Simulation summary

## 4H-silicon carbide (space group P6_3mc), Ge–S defect pair (GeSi–SC), hh configuration (C at an h site, Si at an h site), magnetic moment 0 μB in charge state +2 and 1 μB in charge state +1
DFT-r2SCAN results
remark: the pair isn't bound at some charges; such barriers missed their lab check, and real ones can be far lower
Eb,p (classical, CC diagram, q = +1 before capture): 0.81 eV

## monoclinic HfO2 (space group P21/c), C on O's site next to Sn on Hf's site, on the O site with 3 Hf neighbours at a mean 2.08 Å, net spin 0 μB at charge +2 and 1 μB at charge +1, in a metastable form at charge +2
DD-r2SCAN results
remark: a lower electronic state was found; one charge is never the lowest (negative U); the host also self-traps holes; such barriers missed their lab check, and real ones can be far lower
Eb,p (classical, CC diagram, q = +1 before capture): 0.40 eV
activation barrier for capture of a hole at charge +1, Marcus model: 0.30 eV

## gallium nitride, Fe–F defect pair (Fe_{Ga}–F_{i}), total spin moment of 3 μB in the +1 charge state and 4 μB in the 0 charge state, with a metastable structure in the 0 charge state
HISS results
remark: the same atoms are lower as another defect; may be a broken-symmetry spin state; the pair isn't bound at some charges; such barriers missed their lab check, and real ones can be far lower
Eb,p (classical, CC diagram, q = 0 before capture): 0.05 eV
activation barrier for capture of a hole at charge 0, Marcus model: 0.06 eV